Formula  Case  Method  Remark  Segregation energy relative to the equivalent site in bulk CuAl₂ (negative if bound), most stable site [eV]
Zn substituting for Cu at the (112)[1-10] symmetric tilt grain boundary in θ-CuAl2  1.21 solute atoms per nm²  PBEsol  not checked against measurements; may include another fault beside the boundary; a lower structure may exist  -0.13